Calculations on neutral interstitial Zn in hexagonal SZn (36-atom cell, S-rich) with r2SCAN yield an energy of formation of 5.4 eV.

Calculations on an atomically thin sheet of SbScSe2Te with HSE12s yield a theoretical largest energy gap near the Fermi level of 1.527 eV and a theoretical E_gap (HOMO-LUMO) of 1.527 eV.

With PBEsol, we obtain for In6PSb5 (C2/m) an E_f of 0.0 eV/atom.

Calculations on C2InPTi4 (P-6m2) with TASK yield a density of states within about 0.2 eV of the Fermi energy of 0.444 states/eV per atom.

With r2SCAN, we obtain for the Fe4P2Sc (001) surface (P42/mnm) (8.8 Å film) (remark: doubtful) a WF of 4.1 eV.

Calculations on Ti2GeN (R-3m) with r2SCAN yield a density of states within about 0.2 eV of the Fermi energy of 0.613 states/eV per atom and a ⟨vF⟩ of 4.161 10⁵ m/s.

With PBEsol, we obtain for Zn substituting for Al in NaAlF4 (P21/m) (1 in 4) a cell parameter a of 3.685 angstrom, a b of 5.302 angstrom, a c-axis lattice parameter of 7.662 angstrom, a mean distance between the dopant and its 6 nearest neighbours of 1.948 angstrom and a ΔV/V (per-atom volumes) of 0.311 %.

Calculations on Cl replacing C in CN5Ti2W4 (P3m1) (1 in 4) with HSE06 (remark: doubtful: this method may have relaxed the cell to another structure than the given one) yield a ΔE_sub of 1.9 eV.